Computed values

formula & symmetry & system & theory & remark & surface formation energy [J m-2] \\
\hline
SrPd$_2$As$_2$ (112) surface & #139 & - & r2SCAN meta-GGA & - & 0.7 \\
V$_2$RuB$_2$ (041) surface & #65 & - & r2SCAN meta-GGA & - & 3.2 \\
Tl-1212 TlSr$_2$YCu$_2$O$_7$ (102) surface & - & - & r2SCAN meta-GGA & - & 1.1 \\
L12 TaCo$_3$ (221) surface & #221 & - & r2SCAN meta-GGA & - & 2.9 \\
Y$_3$Pd (021) surface & #62 & - & r2SCAN meta-GGA & - & 1.1 \\
TlY4S3 & P63/mmc & (10-16) surface & r2SCAN meta-GGA & - & 1.0 \\
dolomite-type SrSn(BO$_3$)$_2$ (10$\bar{1}$4) surface & - & - & r2SCAN meta-GGA & - & 0.9 \\
TiTa2Fe8Al & P3m1 & (01-11) surface & r2SCAN meta-GGA & - & 2.6 \\
Ba$_2$AgScO$_4$ (101) surface & #123 & - & r2SCAN meta-GGA & - & 0.8 \\
zincblende Ge$_{0.5}$Si$_{0.5}$ (210) surface & - & - & r2SCAN meta-GGA & - & 1.4 \\
Co$_4$Ni$_3$ (103) surface & #139 & - & r2SCAN meta-GGA & - & 2.5 \\
Pt$_3$Te$_2$ (11$\bar{2}$3) surface & #155 & - & r2SCAN+rVV10 & - & 1.0 \\
Fe$_6$AlGe (113) surface & #123 & - & r2SCAN meta-GGA & - & 2.1 \\
Pb4Zr3TiO12 & Pm & (010) surface & r2SCAN meta-GGA & - & 1.2 \\
Ca$_2$ZrF$_8$ (103) surface & #121 & - & r2SCAN meta-GGA & perhaps lowered by a distortion & 0.5 \\
BaPd$_3$P$_2$ (001) surface & #12 & - & r2SCAN meta-GGA & - & 0.7 \\